Compound; Space group; System; Theory; Ionization potential [eV]
Ga3AlAs3Sb; P3m1; (11-20) surface, 4.1 Å film; DFT-PBE; 5.4
GaAl2P3; Cc; (010) surface, 17.5 Å film; optB88-vdW; 5.6
orthorhombic HfSiO4; Cmmm, no. 65; (010) facet, 13.1 Å film; DFT-PBEsol; 7.2
cubic Cs2GeCl6; Fm-3m, no. 225; (111) facet, 17.1 Å film; DFT (LDA); 6.7
orthorhombic BiSbS3; Pnma, no. 62; atomically thin sheet, 2 layers; HSE06@PBE; 5.9
trigonal Si3Ge2Sn; P3m1, no. 156; (11-20) facet, 8.1 Å film, hydrogen-capped; HSE06@PBE; 4.9
trigonal ordered Sc0.25In0.25Al0.5N; P3m1, no. 156; (11-20) facet, 5.0 Å film; DFT-PBEsol; 4.8
tetragonal ordered Mg0.2Cd0.8S0.8Te0.2; I-4m2, no. 119; (100) facet, 4.3 Å film; DFT-PBE; 5.3